Simulation summary

DFT (r2SCAN) run on amorphous InGaZnO4 of low density (4.75 g/cm³), O atom (neighbours Ga at 1.85 Å (which has 4 O), Ga at 1.85 Å (4 O), Zn at 2.01 Å (3 O); 2.92 Å from the defect) at interstitial H (charge -1; as H on metal; nearest metals Zn at 1.7 Å, In at 2.2 Å, In at 2.2 Å, Ga at 2.9 Å and In at 3.3 Å) (remark: not checked against measurements; a learned potential made the glass; usually not the lowest form at this charge; includes a lasting rearrangement of the glass; without the cell's charged background, about 0.2 eV higher per unit of positive charge; with the core hole its sign may differ) finished: initial-state O 1s core-level binding energy shift relative to the O average in the defect-free film = -0.27 eV, initial-state O 1s core-level binding energy shift relative to the same atom in the defect-free structure = -0.40 eV